{"formula": "hexagonal HgP2", "sg": "P6_3/mmc", "case": "at 8 GPa", "xc": "LDA", "remark": "doubtful: it relaxed to a cell whose proportions differ from the given one's by over 8%", "mean atomic volume [Å^3/atom]": 17.1}
{"formula": "orthorhombic VW2B4", "sg": "Immm", "xc": "PBEsol", "mean atomic volume [Å^3/atom]": 9.2}